At the HSE06 level, Na2Cu4S3 in C2/m shows an enthalpy of formation of -0.65 eV atom⁻¹.